DFT results

r2SCAN predicts that tetragonal Al2V2Zr (space group P4/mbm) has an energy of formation of -0.17 eV/atom.
SevenNet-0 (machine-learned potential) gives orthorhombic FeMnNi (space group Imm2) a bulk modulus of 132 GPa.
PET-OMAD-S (machine-learned potential) predicts that CaAg2Ga (space group R-3m) has an energy of formation of -0.26 eV/atom.
PET-OMat-S (machine-learned potential) predicts that orthorhombic NbNi8V3 (space group Immm) has an energy of formation of -0.20 eV/atom.
PET-OMAD-S (machine-learned potential) gives tetragonal CaGeZn (space group P4/nmm) a volume of 20.3 Å³/atom.
r2SCAN gives orthorhombic AuClRb2 (space group Cmcm) (uniaxially strained by +1.2% along [010]) a volume of 36.9 Å³/atom.
SevenNet-0 (machine-learned potential) gives hexagonal BrF2Rb (space group P63/mmc) ((0001) in-plane biaxial strain of -2%) (remark: without LO-TO splitting) a top optical phonon of 434 cm-1.
PBEsol predicts that orthorhombic Ge4IrMn2RuY2 (space group C222) has a volume of 16.8 Å³/atom.
LDA predicts that hexagonal AsLaZn (space group P63/mmc) has an energy of formation of -0.87 eV/atom.
r²SCAN+D3(BJ) predicts that hexagonal MoRh3Ru3Ta (space group P-6m2) has an energy of formation of -0.30 eV/atom.
PBEsol gives AgIn2PS2 (space group I-4m2) a lowest optical phonon at the zone centre (negative if imaginary) of 38.06 cm⁻¹, a mean lattice thermal conductivity at 300 K of 2.659 W/(m K), a lattice thermal conductivity across the c axis at 300 K of 3.283 W/(m K) and a mean lattice thermal conductivity at 300 K with a single isotope of each element of 2.667 W/(m K).
PBEsol gives cubic calcium metasilicate perovskite (space group Pm-3m) (remark: without LO-TO splitting) a top optical phonon of 735 cm-1.
HSE06 gives rhombohedral Al2BiNaO6 (space group R3) (in the NaTi2BiO6 lattice) a calculated band gap of 1.85 eV.
LDA gives tetragonal Al6As5Sb (space group P-4m2) (pressure: 1 GPa) a calculated smallest direct gap of 0.980 eV.
r2SCAN gives triclinic Bi5O12SbW (space group P1) ((010) in-plane biaxial strain of +1.5%) (remark: without LO-TO splitting) a top optical phonon of 831 cm-1.
vdW-DF2 predicts that monoclinic B2F8Mg (space group C2/m) has a volume of 11.8 Å³/atom.
HSE06 predicts that tetragonal Ga3InP2Sb2 (space group P-4m2) ((001) in-plane biaxial strain of -3%) has a strain normal to the (001) plane of 2.675 %.
PET-OMat-S+D3(BJ) (machine-learned potential) gives monoclinic MoS6W2 (space group Cm) ((001) in-plane biaxial strain of +2.4%) (remark: without LO-TO splitting) a top optical phonon of 438 cm-1.
OFR2 gives hexagonal aluminum diboride (space group P6/mmm) (uniaxially strained by +0.5% along [0001]) a density of states within about 0.2 eV of the Fermi level of 0.126 states/eV per atom, an energy relative to the unstrained cell of 0.247 meV/atom and a uniaxial stress, positive in tension of 1.780 GPa.
PET-MAD-S 1.6 (machine-learned potential) gives trigonal F6SrZn2 (space group P-31m) (remark: without LO-TO splitting) a top optical phonon of 448 cm-1.
PBEsol+DMFT gives orthorhombic La2NiSi3 (space group Pmm2) a largest lasting moment of a d shell in the paramagnet of 0.057 μB, a largest instantaneous moment of a d shell of 0.982 μB and a mass enhancement of the quasiparticles of 1.069.
PBEsol gives CaH4O2BrCl (space group Cm) an energy of formation of -1.53 eV/atom.
r2SCAN gives orthorhombic K2LiNaTe4Zn2 (space group C222) a lowest optical phonon at the zone centre (negative if imaginary) of 55.19 cm⁻¹, a mean electronic relative permittivity of 5.534 and a long-wavelength refractive index (mean over directions) of 2.352.
HSE06 predicts that tetragonal InSr4Zn (space group P4/mmm) has a lowest optical phonon at the zone centre (negative if imaginary) of 34.49 cm⁻¹.